DFT results

Compound, Symmetry, Case, Method, Result
CHKN4O, P21/c, -, r²SCAN+rVV10, average on-site force constant of K 43 N/m; average on-site force constant of C 868 N/m; average on-site force constant of O 399 N/m; average on-site force constant of N 641 N/m; average on-site force constant of H 206 N/m
double perovskite OsInCa2O6, -, evaluated at temperature T = 300 K, DFT (r2SCAN), lattice heat conductivity 5.5 W m⁻¹ K⁻¹; isotopically pure lattice thermal conductivity 5.5 W m⁻¹ K⁻¹; lattice thermal conductivity at a crystallite size of 100 nm 3.8 W m⁻¹ K⁻¹; phononic thermal diffusivity 2.0 mm²/s; ρc_v 2.69 MJ/(m³ K); heat-capacity-weighted anharmonic linewidth-to-frequency ratio in percent 2.3
grattarolaite (Fe3O7P), -, -, r²SCAN+U, formation enthalpy -1.97 eV/atom
ordered BaAgSb0.5P0.5, P-6m2, -, r²SCAN+rVV10, one-dimensional r.m.s. amplitude of vibration of barium atoms at 298 K 0.103 Å; one-dimensional r.m.s. amplitude of vibration of silver atoms at 298 K 0.117 Å; one-dimensional r.m.s. amplitude of vibration of antimony atoms at 298 K 0.103 Å; one-dimensional r.m.s. amplitude of vibration of phosphorus atoms at 298 K 0.104 Å